Task: estimate the r2SCAN+U result for V$_{3}$Fe$_{2}$CuO$_{12}$ (space group P$\bar{1}$).
Answer: E$_{f}$ -1.86 eV atom⁻¹

Q: What does r2SCAN+rVV10 give for VKS$_{3}$ (space group P2$_{1}$/m)?
A: The E$_{f}$ is -1.11 eV atom⁻¹.

Task: estimate the DFT (r2SCAN) result for Pt$_{10}$YSr (space group Pmmm).
Answer: E$_{f}$ -0.67 eV atom⁻¹

Q: What does DFT (r2SCAN) give for ordered FeSe$_{1.5}$S$_{0.5}$ (space group Pm)?
A: The E$_{f}$ is -0.33 eV atom⁻¹.

Task: estimate the r2SCAN+rVV10 result for C$_{22}$H$_{38}$Cl$_{2}$O$_{8}$P$_{2}$Pt (space group P$\bar{1}$).
Answer: E$_{f}$ -0.36 eV atom⁻¹

Task: estimate the r2SCAN+rVV10 result for SnH3F9 (space group Cc).
Answer: E$_{f}$ -1.78 eV atom⁻¹

Q: What does DFT (r2SCAN) give for Mo$_{2}$W$_{3}$Mg$_{5}$Sr$_{10}$O$_{30}$ (space group I4/m)?
A: The E$_{f}$ is -2.97 eV atom⁻¹.

Q: What does DFT (r2SCAN) give for ordered TiGa$_{1.5}$Al$_{0.5}$ (space group Cmmm)?
A: The E$_{f}$ is -0.48 eV atom⁻¹.

Q: What does r2SCAN+rVV10 give for Ra(OH)Cl·2H$_{2}$O (space group P4/nmm)?
A: The E$_{f}$ is -1.60 eV atom⁻¹.

Task: estimate the r2SCAN+U result for MgTiO$_{4}$B (space group P2$_{1}$/c).
Answer: E$_{f}$ -3.02 eV atom⁻¹

Q: What does DFT (r2SCAN) give for Ba5Pt2O9(O2) (space group C2/c)?
A: The E$_{f}$ is -1.98 eV atom⁻¹.

Task: estimate the r2SCAN+U result for Np$_{2}$ClF$_{6}$ (space group Immm).
Answer: E$_{f}$ -3.76 eV atom⁻¹

Task: estimate the DFT (r2SCAN) result for IrCa$_{6}$Sr (space group C2/c).
Answer: E$_{f}$ -0.16 eV atom⁻¹

Q: What does r2SCAN+rVV10 give for PuHo$_{2}$Cs$_{2}$Se$_{6}$ (space group C2/m)?
A: The E$_{f}$ is -1.92 eV atom⁻¹.

Task: estimate the DFT (r2SCAN) result for CuZnAl4 (space group I41/amd).
Answer: E$_{f}$ -0.10 eV atom⁻¹

Task: estimate the r2SCAN+U result for CuSrSi$_{4}$O$_{10}$ (space group P4/ncc).
Answer: E$_{f}$ -2.91 eV atom⁻¹

Q: What does r2SCAN+rVV10 give for Ba$_{6}$Se$_{3}$SBr$_{2}$ (space group C2/m)?
A: The E$_{f}$ is -2.26 eV atom⁻¹.

Q: What does DFT (r2SCAN) give for La2RhGe3 (space group Fmmm)?
A: The E$_{f}$ is -0.97 eV atom⁻¹.

Q: What does r2SCAN+U give for InMn$_{2}$O$_{5}$ (space group Pbam)?
A: The E$_{f}$ is -1.94 eV atom⁻¹.

Task: estimate the DFT (r2SCAN) result for Pt$_{8}$Pd$_{2}$Ru (space group C2/m).
Answer: E$_{f}$ -0.02 eV atom⁻¹

Q: What does DFT (r2SCAN) give for Nd2O3 (space group Ia-3)?
A: The E$_{f}$ is -3.62 eV atom⁻¹.
As measured, Nd2O3 (A, P-3m1) has a formation enthalpy of -3.698 eV/atom (298 K).

Task: estimate the DFT (r2SCAN) result for ZnPuPO (space group R$\bar{3}$m).
Answer: E$_{f}$ -1.89 eV atom⁻¹

Task: estimate the r2SCAN+rVV10 result for CaGe2Br6 (space group C2/m).
Answer: E$_{f}$ -1.13 eV atom⁻¹

Q: What does DFT (r2SCAN) give for Al$_{2}$Cu$_{2}$Pd$_{2}$TiMg (space group P$\bar{4}$m2)?
A: The E$_{f}$ is -0.53 eV atom⁻¹.

Task: estimate the DFT (r2SCAN) result for CoPtSn4 (space group P4/mmm).
Answer: E$_{f}$ -0.20 eV atom⁻¹

Q: What does r2SCAN+rVV10 give for Te$_{3}$Se (space group P4/mmm)?
A: The E$_{f}$ is 0.11 eV atom⁻¹.

Task: estimate the DFT (r2SCAN) result for Ga$_{2}$Ir$_{2}$La$_{3}$ (space group Pbcm).
Answer: E$_{f}$ -0.83 eV atom⁻¹

Q: What does DFT (r2SCAN) give for Nb$_{2}$TaHf (space group Fm$\bar{3}$m)?
A: The E$_{f}$ is 0.08 eV atom⁻¹.

Task: estimate the r2SCAN+rVV10 result for Sr6TeS4 (space group Cmcm).
Answer: E$_{f}$ -2.09 eV atom⁻¹

Q: What does DFT (r2SCAN) give for Fe5Ir (space group P4/mmm)?
A: The E$_{f}$ is -0.10 eV atom⁻¹.

Q: What does DFT (r2SCAN) give for NiCo$_{3}$As$_{4}$ (space group Pm)?
A: The E$_{f}$ is -0.20 eV atom⁻¹.

Task: estimate the DFT (r2SCAN) result for ScRh3Sb2 (space group C2/m).
Answer: E$_{f}$ -0.65 eV atom⁻¹